Computed values

Q: What does binary-encounter-Bethe (BEB) theory on Hartree-Fock orbitals with an ωB97M-V threshold give for gaseous LaOF (name: fluorooxolanthanum) (remark: not checked against measurements; Hartree-Fock's electronic state may differ from DFT's)?
A: The total electron-impact ionization cross section at 10 eV is 0.144 Å², the total electron-impact ionization cross section at 12 eV is 0.701 Å², the total electron-impact ionization cross section at 15 eV is 1.61 Å², the total electron-impact ionization cross section at 20 eV is 3.18 Å², the total electron-impact ionization cross section at 30 eV is 5.24 Å² and the total electron-impact ionization cross section at 50 eV is 7.35 Å².

Q: What does r2SCAN on HSE06 geometries give for Ga on Si's site next to a vacancy of Si in diamond cubic Si [Fd-3m] (charge 0, spin 1/2, about Cs symmetry, nucleus: Si with 4 Si at 2.36 Å, 3.83 Å from the atom with the most spin) (remark: the isotropic part lacks core polarization)?
A: The isotropic ²⁹Si hyperfine coupling a is -27.3 MHz and the axial ²⁹Si hyperfine coupling b (A∥ = a + 2b) is -4.29 MHz.